With PET-OMat-S+D3(BJ) (machine-learned potential), we obtain for trigonal LaLi2NaP2(11-20) [P-3m1] (6.4 Å film) a surface energy of 1.20 J/m².

With DFT-PBEsol, we obtain for LaPdAuAg [R3m] an energy of formation of -0.53 eV per atom.

With DFT-r2SCAN, we obtain for Cd5CuZnSTe6 [P1] (close pair) (remark: doubtful: a label or description may not fit the structure that was computed) an interaction energy of the pair (negative for attraction) of -0.174 eV.

With DFT-r2SCAN, we obtain for a tin-on-niobium substitution (site 2 of 5) in trigonal Al2Nb5TiC4 [P3m1] (1 in 20) a density of states within about 0.4 eV of the Fermi level of 0.331 states/eV per atom.

With r²SCAN+SOC, we obtain for TiTaGe [I4/mmm] a volume of 17.0 Å³ per atom.

With DFT-r2SCAN, we obtain for orthorhombic europium(III) fluoride(010) [Pnma] (10.5 Å film) an electron affinity of 7.95 eV.

Calculations on the (100) surface of FePd3 [I4/mmm] (3.8 Å film) with r²SCAN+SOC yield a density of states within about 0.2 eV of the Fermi level of 0.736 states/eV per atom, a largest spin moment on one atom of 3.539 μB and a largest orbital moment on one atom, in size of 0.059 μB.

Calculations on Ni substituting for Rh in VRh [P4/mmm] (1 in 16) with DFT-HSE06 (remark: doubtful: the cells may differ in a second way, such as a distortion that only some of them made, so their differences needn't come from the stated change) yield a substitution energy of 0.60 eV.

Calculations on orthorhombic In2GaPBi2 [F222] with PBEsol+D3 yield a calculated band gap of 0.00 eV.

With DFT-r2SCAN, we obtain for tetragonal Zn6La4MgCa [I4/mmm] an energy of formation of -0.27 eV per atom.

Calculations on Mn4Al3Zn [I4/mmm] with PBEsol+DMFT yield a largest lasting moment of a d shell in the paramagnet of 2.696 μB and a largest instantaneous moment of a d shell of 3.058 μB.

With HISS, we obtain for rhombohedral Al4Ni2Co(0001) [R-3m] (6.5 Å film) (remark: doubtful: it includes the strain energy of another functional's geometry) a surface energy of 1.91 J/m².

Calculations on orthorhombic AlGaNAs(100) [Pmn21] (5.2 Å film) with DFT-HSE06 yield a calculated smallest direct gap of 1.909 eV.

Calculations on the (001) surface of Cu7GaAl4 [P-1] (6.3 Å film) with DFT-HSE06 (remark: doubtful: it includes the strain energy of another functional's geometry) yield a surface energy of 1.04 J/m².

Calculations on a (110) slab of InZnHf2 (about 8 Å thick, with Mg for the outermost In) with DFT-HSE06 yield a calculated band gap of 0.00 eV.

With MS0, we obtain for monoclinic NiPd2Te4(110) [C2/m] (7.6 Å film) (remark: doubtful: it includes the strain energy of another functional's geometry) a surface energy of 0.40 J/m².

With DFT-PBEsol, we obtain for orthorhombic cesium lead iodide dibromide [Pmn21] a mean electron mass of 0.61 electron masses.

Calculations on trigonal HgCdSSe [P3m1] with PET-OMat-S (machine-learned potential) yield an elastic constant C44 of 13.63 GPa, a Poisson's ratio (Hill average) of 0.350, a longitudinal speed of sound in a polycrystal of 3.292 km/s, a transverse speed of sound in a polycrystal of 1.582 km/s and an elastic Debye temperature of 173.5 K.

Calculations on monoclinic Ca5SrS6(010) [C2/m] (12.1 Å film) with DFT-HSE06 yield a surface energy of 1.00 J/m².

Calculations on triclinic Al2K2As2O [P-1] with DFT-HSE06 (remark: doubtful) yield a mean electron mass of 0.32 electron masses.

Calculations on a niobium-on-tantalum substitution in rhombohedral tantalum disulfide [R-3m] (1 in 8) with PET-MAD-S 1.6 (machine-learned potential) (remark: doubtful: it includes the strain energy of another functional's geometry) yield a substitution energy of -0.01 eV.

With PET-OMAD-S (machine-learned potential), we obtain for a copper-on-silver substitution (9-fold site) in hexagonal Al6Ag4Ca [P-6m2] (1 in 12) a substitution energy of -0.54 eV.

With PET-MAD-S 1.6 (machine-learned potential), we obtain for the (100) surface of Ba2TaS2Se2 [I4/mmm] (9.5 Å film) a surface energy of 0.57 J/m².

Calculations on the (001) surface of SrV2O6 [C2/c] (5.6 Å film) with vdW-DF2 (remark: doubtful: it includes the strain energy of another functional's geometry) yield a surface energy of 0.44 J/m².

With DFT-r2SCAN, we obtain for monoclinic Sn3Si3N8 [Cc] a static permittivity of 12.0.

Calculations on a tungsten-on-niobium substitution in tetragonal Nb2TaZr [P4/mmm] (5% W) with DFT-r2SCAN yield a lattice constant a of 3.335 Å, a lattice constant c of 6.891 Å, a mean distance from the doped site to its 14 nearest neighbours of 3.092 Å and a change in volume per atom of -0.408 %.

Calculations on an ultrathin sheet of trigonal YHBrI [P-3m1] (2 layers) with r²SCAN+D3(BJ) yield an electron affinity of 2.84 eV.

Calculations on a ruthenium-on-platinum substitution in rhombohedral PtTe [R-3m] (1 in 14) with DFT-r2SCAN (remark: doubtful: it includes the strain energy of another functional's geometry) yield a substitution energy of 1.42 eV.

With DFT-HSE06, we obtain for a neutral selenium vacancy (site 2 of 5) in monoclinic Zn5CdSSe5 [Cm] (36-atom cell) a calculated widest gap near the Fermi level of 2.128 eV and a calculated gap between filled and empty levels of 2.128 eV.

With HSEsol, we obtain for orthorhombic GaInCa3(001) [Cmcm] (7.9 Å film) (remark: doubtful: it includes the strain energy of another functional's geometry) a surface energy of 0.71 J/m².

Calculations on neutral antisite hafnium on the nickel sublattice in tetragonal NiHf4Ge [I422] (24-atom cell, from the pure elements) with SCAN+rVV10 (remark: doubtful: it includes the strain energy of another functional's geometry) yield a defect formation energy of 1.54 eV.

With DFT-HSE06, we obtain for Ba4PdCuZn2 [P-6m2] (remark: doubtful: it includes the strain energy of another functional's geometry) an energy of formation of -0.31 eV per atom.